Calculated properties

r2SCAN run on Ni5Pt4Cu (space group C2/m) finished: density of states at the Fermi energy including spin-orbit interaction = 0.93 per eV per atom, binding energy per atom relative to free atoms (SOC included) = 4.83 eV per atom
r2SCAN+rVV10 run on C16H20MnN8O6 (space group P-1) finished: 300 K effective density of valence-band states NV = 8.5e+20 per cm³, splitting between the top valence band and the next same-spin band = 0.19 eV, energy separation between the spin-up and spin-down valence-band maxima = 1.56 eV
r2SCAN+rVV10 run on K3SnGe2Br9 (space group P-3m1) finished: mean Bader basin volume V_Bader of K = 26.1 Å^3, mean Bader basin volume V_Bader of Sn = 21.5 Å^3, mean Bader basin volume V_Bader of Ge = 16.5 Å^3, mean Bader basin volume V_Bader of Br = 41.0 Å^3
r2SCAN run on Ta6C3N (space group R3) finished: shear modulus μ = 141 GPa, tensile modulus = 367 GPa, Poisson's coefficient ν = 0.30, calculated density = 14.9 g/cm3, bulk modulus (K) = 302 GPa, universal anisotropy index (5G_V/GR + KV/KR − 6) = 0.13
r2SCAN+rVV10 run on paraelectric SbSI finished: calculated direct-gap volume deformation potential aV = 0.92 eV, bulk modulus (K) = 20.1 GPa
r2SCAN run on Pd7SnSe2 (space group I4/mmm) finished: average QTAIM charge of Pd = -0.07 e, average QTAIM charge of Sn = 0.87 e, average QTAIM charge of Se = -0.20 e
r2SCAN run on WNi5Cu2 (space group I4/mmm) finished: reflectivity for light of wavelength 450 nm = 64 %, reflectivity for light of wavelength 550 nm = 66 %, reflectivity for light of wavelength 633 nm = 68 %, reflectivity for light of wavelength 650 nm = 68 %
r2SCAN run on Sc4AgZn3 (space group P4/mmm) finished: mean Bader basin volume V_Bader of Sc = 12.3 Å^3, mean Bader basin volume V_Bader of Ag = 27.4 Å^3, mean Bader basin volume V_Bader of Zn = 24.7 Å^3
r2SCAN run on MgRh2B (space group Pmma) (remark: elastically unstable) finished: 44 component of the elastic stiffness tensor in Voigt notation = 89.2 GPa, 55 component of the elastic stiffness tensor in Voigt notation = -23.3 GPa, 66 component of the elastic stiffness tensor in Voigt notation = 58.6 GPa
r2SCAN run on K3LiP2O7 (space group C2221) finished: bulk-to-shear modulus ratio = 1.74, longitudinal elastic wave velocity (vl) = 5.41 km/s, transverse acoustic velocity = 3.09 km/s, Debye velocity = 3.43 km/s, characteristic Debye temperature Θ = 420 K, minimum lattice thermal conductivity κ_min = 1.1 W/(m·K)
r2SCAN run on La2Ni15Al2 (space group R-3m) finished: DOS at EF = 0.85 per eV per atom
r2SCAN run on SrAu6Ge3 (space group R3) finished: shortest Au–Ge bond length = 2.47 Å, shortest Sr–Ge bond length = 3.10 Å
r2SCAN run on La2Pd3Ga2 (space group Cmcm) finished: La 5d orbital occupancy per atom = 2.0, occupied La 5d band centre relative to EF = -2.54 eV, La 4f orbital occupancy per atom = 0.2, occupied La 4f band centre relative to EF = -2.12 eV, Pd 4d orbital occupancy per atom = 9.2, occupied Pd 4d band centre relative to EF = -3.37 eV
r2SCAN run on Cu4ScS4 (space group I-42m) finished: reflectivity for light of wavelength 450 nm = 29 %, reflectivity for light of wavelength 550 nm = 21 %, reflectivity for light of wavelength 633 nm = 19 %, reflectivity for light of wavelength 650 nm = 19 %
r2SCAN run on Ca2Pt4InSb3 (space group P-4m2) finished: reflectance trough wavelength = 450 nm, reflectance at the dip = 34 %
r2SCAN run on La3PtGa3 (space group C2/m) finished: 46 component of the elastic stiffness tensor in Voigt notation = 12.2 GPa
r2SCAN run on Nd2NiB10 (space group Pbam) finished: ⟨ε2^inter⟩ (800–2500 nm) = 20
r2SCAN shifted to the HSE06 gap run on spinel ZnCr2Se4 finished: direct optical absorption coefficient α at λ = 589 nm = 4.7 per μm, photovoltaic efficiency limit of a 0.5 μm film from direct optical transitions = 16.9 %
r2SCAN run on Ca3Ge (space group Cmcm) finished: average QTAIM charge of Ge = -2.76 e
r2SCAN+rVV10 shifted to the HSE06 gap run on C15H24CrN3 (space group R3) finished: ordinary refractive index at 589 nm = 1.74, refractive index nc at 589 nm = 1.70
r2SCAN run on Nb5As4 (space group I4/m) finished: ħω_p = 2.39 eV, rms band velocity at the Fermi level = 3.48 ×10⁵ m/s, product of resistivity and mean free path = 31.8 ×10⁻¹⁶ Ω m², minimum plasma frequency = 2.00 eV, largest principal value of ωp = 3.02 eV, product of resistivity and electron mean free path along the most favourable axis = 20.8 ×10⁻¹⁶ Ω m²
r2SCAN+rVV10 run on KErSnI6 (space group P312) finished: I 5p orbital occupancy per atom = 5.4, normalized first moment of the occupied I 5p projected density of states about the VBM = -1.79 eV
r2SCAN run on Ag4In2Ga5 (space group Immm) finished: real part of the dielectric function at 633 nm = -30, imaginary part of the relative permittivity at 633 nm = 25
r2SCAN run on RhPd3Sn4 (space group Pm) finished: ratio of absorption cross-section to particle volume for a small sphere suspended in water at wavelengths of 400 to 700 nm = 14 μm²/μm³, ratio of absorption cross-section to particle volume for a small sphere suspended in water at wavelengths of 700 to 1350 nm = 5.3 μm²/μm³
r2SCAN+U run on TlFe(PO4)2 (space group I-4m2) finished: formation energy from the elements = -1.9 eV per atom
HSE06 run on La2(SeO4)3 (space group C2/c) finished: calculated energy gap = 6.2 eV
r2SCAN run on LaAu4Cd2 (space group I4/mmm) finished: La 5d orbital occupancy per atom = 2.4, occupied La 5d band centre relative to EF = -2.96 eV, La 4f orbital occupancy per atom = 0.2, occupied La 4f band centre relative to EF = -2.42 eV, Au 5d orbital occupancy per atom = 9.7, occupied Au 5d band centre relative to EF = -4.66 eV
r2SCAN+rVV10 run on Ni3FeSe8 (space group C2/m) finished: nickel 3d density of states at the Fermi energy per eV per nickel atom = 0.41, iron 3d density of states at the Fermi energy per eV per iron atom = 1.25, selenium 4p density of states at the Fermi energy per eV per selenium atom = 0.30
r2SCAN run on Y3IrAl3GeSi (space group P-6) finished: Ge 4s orbital occupancy per atom = 1.3, occupied Ge 4s band centre relative to EF = -9.22 eV, Ge 4p orbital occupancy per atom = 3.1, occupied Ge 4p band centre relative to EF = -3.02 eV, Si 3p orbital occupancy per atom = 3.1, occupied Si 3p band centre relative to EF = -3.07 eV
r2SCAN run on ordered W0.375Mo0.625 (space group Cmmm) finished: NN Mo–Mo separation = 2.73 Å, shortest W–Mo bond length = 2.73 Å
r2SCAN run on Ti4PdN2 (space group Cmcm) finished: formation energy from the elements = -1.3 eV per atom
r2SCAN run on Rb2TlScF6 (space group R-3) finished: average QTAIM charge of Rb = 0.91 e, average QTAIM charge of Tl = 0.88 e, average QTAIM charge of Sc = 2.23 e, average QTAIM charge of F = -0.82 e